First-principles data

H-covered Si(001)-2×1, reaction Ga(CH3)3(g) + H* → Ga(CH3)2* + CH4(g) (exchange with a surface group; the two bonds swap partners) at a surface Ge atom next to Ge, 2.36 nm² cell / HSE06-D3(BJ)//r2SCAN+rVV10 (remark: not checked against measurements) / reactant adsorption energy (negative if bound): -0.54 eV / reaction energy from separated reactants to separated products: -1.26 eV / reaction energy from isolated reactants to adsorbed products (before desorption): -1.45 eV / volatile by-product desorption energy: 0.19 eV
t-phase ZrO$_{2}$ (P42/nmc) with 12.5% Pr (cation-site basis) and 3.12% compensating O vacancies (O-site basis), fully relaxed Zr$_{28}$Pr$_{4}$O$_{62}$ supercell, one special quasi-random structure / r2SCAN+rVV10 (remark: not checked against measurements) / shortest lattice parameter of the pseudocubic cell: 5.151 angstrom / intermediate axis length of the pseudocubic unit cell: 5.154 angstrom / longest cell edge in the pseudocubic setting: 5.195 angstrom
amorphous mixed oxide of indium, gallium and zinc in the atomic proportions 3:1:1, O atom (neighbours In at 2.01 Å (which has 4 O), In at 2.14 Å (5 O), In at 2.24 Å (6 O); 2.52 Å from the defect) at an O vacancy (charge 0; the missing O was bonded to 2 In and 1 Ga; nearest metals In at 1.6 Å, Ga at 1.7 Å, In at 2.2 Å, In at 3.1 Å and Zn at 3.5 Å), 1 eV line broadening, absolute energy scale set by the measured peak of ZnO / r2SCAN with half a core hole (remark: such values missed their lab check; a learned potential made the glass) / oxygen K-edge photoabsorption onset (defined by σ reaching 0.25 Mb): 530.76 eV / O K-edge XAS intensity-weighted average energy (IWAE, 528–548 eV): 538.14 eV / position of the 1st of 4 absorption peaks at the O K edge: 533.9 eV / energy of the 2nd of 4 peaks in the O K-edge XANES: 537.4 eV / O K-edge absorption peak energy (3rd of 4 peaks): 539.4 eV / O K-edge XANES peak energy (peak 4 of 4): 546.4 eV
H interstitial in an amorphous In-W mixed oxide (In:W = 5:1 by moles of metal) / HSE06 (remark: a learned potential made the glass; not checked against measurements; the RPA puts such levels lower in energy; single trapped electrons weren't searched, and may be lower in hybrids) / site-to-site variation (standard deviation) of the +1/-1 defect level: 0.18 eV / spread (1σ) of the +1/-1 defect transition level over sites, once any downhill hop has occurred in each charge state: 0.19 eV / site-to-site spread (1σ) in the (+1/-1) defect level with only the hydride included in charge state -1: 0.19 eV
α-cristobalite SiO2(101) with 2.4 OSiMe3 and 2.4 OH per nm², O atom (in a molecule with no bond to the surface; bonded to C and Si; one of 3 alike) of intact adsorbed SiPh(OMe)3, coverage 0.61 per nm² / r2SCAN ΔSCF on r2SCAN+rVV10 geometries (remark: its lab check passed, but had no case like this; one of several forms of this termination) / O 1s binding energy (referenced to the vacuum level of the adsorbate-free surface, calibrated to one measured line): 537.44 eV / O 1s core-level shift with respect to the substrate line: 0.17 eV / O 1s core-level shift excluding final-state screening, relative to the same line of the substrate: 0.21 eV / O 1s XPS shift due to final-state effects, measured from the substrate's own peak: -0.04 eV
Ge diffusion along the Σ11 (113)[1-10] symmetric tilt grain boundary in fcc Ir / r2SCAN (remark: this method missed its lab check) / activation energy for migration of the Ge–vacancy pair on Ir sites along [1$\bar{1}$0]: 1.62 eV / activation energy for migration of the Ge–vacancy pair on Ir sites along [33$\bar{2}$]: 2.43 eV
uncoated hexagonal La$_{2}$O$_{3}$ (0001), ordered monolayer of the sulfonic acid C18H38O3S (R-SO3H → RSO3* + H*, R = octadecyl, H* on a surface anion), areal density 3.74 nm⁻², 2-molecule supercell / rev-vdW-DF2 (remark: includes a rearrangement of the surface) / N$_{gauche}$ in the tails: 0 per cell / average number of bonds to the surface: 4 per molecule / mean molecule–substrate oxygen–lanthanum bond distance: 2.80 angstrom
gaseous CoCp(SMe2), name: (cyclopentadienyl)(dimethyl sulfide)cobalt / G0W0@ωB97X-D3(BJ)//ωB97X-D3(BJ) (remark: not checked against measurements) / binding energy of occupied level 7, counted from the highest, with levels of like energy grouped: 8.1 eV / binding energy of occupied level 8, counted from the highest, with levels of like energy grouped: 8.2 eV / binding energy of occupied level 9, counted from the highest, with levels of like energy grouped: 9.1 eV / binding energy of occupied level 10, counted from the highest, with levels of like energy grouped: 9.4 eV / binding energy of occupied level 11, counted from the highest, with levels of like energy grouped: 10.0 eV / binding energy of occupied level 12, counted from the highest, with levels of like energy grouped: 10.2 eV